Compound, Symmetry, System, Method, Remark, Result
tetragonal Co4Cu(101) slab, I4/m, 8.9 Å thick, r2SCAN, -, density of electronic states g(E) within roughly 0.2 eV on either side of the Fermi level 0.724 states/eV per atom; spin polarization ratio near the Fermi energy -66.86 %; max. atomic spin moment ms 2.086 μB
orthorhombic SnAl2O4, Ama2, "neutral V_Al center, 42-atom supercell", DD-PBE0, -, computed E_gap (HOMO-LUMO) 2.556 eV; net spin magnetization integrated over the cell 1 μB; max. atomic spin moment ms 0.183 μB
tetragonal Nb5In, P4/mmm, "neutral V_In center, 24-atom supercell, In-rich conditions", mBEEF, doubtful: it includes the strain energy of another functional's geometry, defect formation energy 2.8 eV
orthorhombic InAl2NP2, Imm2, "Sn_In center, 1/5 substitution", r²SCAN+rVV10, "doubtful: the moment doesn't fit the electron count, so bands are partly filled on this k-mesh", net spin magnetization integrated over the cell 0.778 μB; max. atomic spin moment ms 0.108 μB
Al4CS4, Cmc21, -, MACE-MPA-0 (machine-learned potential), -, formation enthalpy -0.8 eV atom⁻¹
monoclinic MgZn4Se4Te, Cm, -, HSE06, -, computed smallest direct gap 2.164 eV
LuCuAl, P-62m, "(10-10) surface, 6.0 Å film", BEEF-vdW, doubtful: it includes the strain energy of another functional's geometry, γ_surf 1.6 J m-2
Sr2CdSb2, Cmc21, -, PET-MAD-S 1.6 (machine-learned potential), -, formation enthalpy -1.0 eV atom⁻¹
monoclinic BeZn5S3Se3, Cm, "Br_S center (site 2 of 3), 1/9 substitution", SCAN+rVV10, doubtful: it includes the strain energy of another functional's geometry, substitution energy E_sub 2.4 eV
PtAl4Ge, P4/mmm, "(101) surface, 6.9 Å film", r2SCAN, -, average nearest-neighbour interatomic distance 2.482 Å; vertical distance between the film's topmost and bottommost nuclei 4.771 Å; minimum distance between any two atoms 2.404 Å
monoclinic InGaAlN2P, C2, -, SevenNet-l3i5 (machine-learned potential), -, volume 15 Å³/atom
tetragonal IrCoAl2(110) slab, P4/mmm, 8.3 Å thick, PBEsol, -, γ_surf 2.3 J m-2
monoclinic Co3PtNi2(110) slab, C2/m, 9.7 Å thick, LDA, -, work function 4.5 eV
BeCuAgCl4, I-4, -, HSE06, -, computed band gap Eg 3.8 eV
monoclinic SrRhBi(010) slab, P2_1/m, 11.3 Å thick, r2SCAN, -, work function 3.4 eV
triclinic InNH5OF4, P-1, "neutral V_F center (site 3 of 4), 24-atom supercell", PBEsol+D3(BJ), -, computed largest energy gap near the Fermi level 3.773 eV; computed E_gap (HOMO-LUMO) 0.000 eV
tetragonal Au6CuIn2, P4_2/mnm, -, optB88-vdW, -, density of electronic states g(E) within roughly 0.4 eV on either side of the Fermi level 0.251 states/eV per atom
hexagonal Ru3Co(0001) slab, P6_3/mmc, 8.3 Å thick, PBEsol, -, work function 5.2 eV
triclinic Ag8Cu(001) slab, P-1, 18.3 Å thick, vdW-DF3-opt1, -, density of electronic states g(E) within roughly 0.2 eV on either side of the Fermi level 0.281 states/eV per atom
monoclinic Mg5Zn3O8, Pm, "neutral V_O center (site 6 of 8), supercell size: 32 atoms, reference: pure elements", MACE-MPA-0 (machine-learned potential), -, defect formation energy 5.7 eV
Ir8Co, I4/mmm, "(100) surface, 8.0 Å film", LDA, doubtful: it includes the strain energy of another functional's geometry, γ_surf 3.9 J m-2
Hf3ZrMn2, P4/mmm, -, PBEsol+DMFT, -, largest local d moment surviving at long times in the paramagnet 0.511 μB; maximum short-time (τ = 0) d-shell moment 1.887 μB
NbWTi2O8, Cmm2, "neutral H interstitial, 24-atom cell", r2SCAN, -, largest displacement magnitude among host-lattice atoms 0.317 Å
tetragonal Rb2RuCl5Br(100) slab, I4mm, 7.0 Å thick, HSEsol, -, magnetic moment per atom 0.2 μ_B/atom